Compound	Space group	Case	Theory	Remark	Result
tetragonal TiLa2MgO6	P4/mmm	same cell size and shape as MgLa2SiO6	PBEsol	-	calculated band-gap energy 1.66 eV
Mg5CdO6	Cm	-	PBEsol	-	volume 11.8 A^3/atom
ZnPbO2	P4mm	+2% uniaxial strain along [100]	rev-vdW-DF2	-	ΔE vs. the undeformed cell 0.146 meV atom⁻¹; σ_uniaxial (tensile > 0) 0.156 GPa
trigonal GaInN2	P3m1	-1% [11-20] uniaxial strain	PBEsol	-	ΔE vs. the undeformed cell 0.855 meV atom⁻¹; σ_uniaxial (tensile > 0) -1.981 GPa
monoclinic NbW2CN2	Pm	-	LAK	-	density of states within about 0.2 eV of the Fermi energy 0.298 states/eV per atom
tetragonal MoWO4	P-42_1m	-	PBEsol	-	density of states within about 0.4 eV of the Fermi energy 0.262 states/eV per atom
tetragonal ZnMgSSe	P4/mmm	-	r²SCAN	-	volume 18.3 A^3/atom
cubic SnZrPb2O6	Fm-3m	-	MACE-MPA-0 (machine-learned potential)	without LO-TO splitting	highest-frequency Γ mode without LO–TO splitting 757 1/cm
hexagonal ZrNbN2	P-6m2	-	r²SCAN	-	density of states within about 0.2 eV of the Fermi energy 0.385 states/eV per atom; mean carrier speed at the Fermi energy 4.157 10⁵ m/s
Pt2SSe3	Pm	-	LDA	-	calculated band-gap energy 0.00 eV
AgHgBiS3	Cc	-	mBJ	-	calculated band-gap energy 1.70 eV
VNbCSi	R3m	-	PBE	-	volume 13.0 A^3/atom
PtTiSe2Te2	-	freestanding sheet, uniaxial ε = +4% along the shortest lattice translation	r²SCAN	doubtful	CBM depth below vacuum 4.49 eV
monoclinic GaAgSeTe	Cm	-0.8% [001] uniaxial strain	PBEsol	-	density of states within about 0.2 eV of the Fermi energy 0.419 states/eV per atom; mean carrier speed at the Fermi energy 6.827 10⁵ m/s; ΔE vs. the undeformed cell 0.249 meV atom⁻¹; σ_uniaxial (tensile > 0) -0.283 GPa
tetragonal Pd4SiGe3	I4mm	-	WC	-	density of states within about 0.2 eV of the Fermi energy 0.258 states/eV per atom
BeZn2Se3	Immm	-	revPBE	doubtful	density of states within about 0.2 eV of the Fermi energy 0.193 states/eV per atom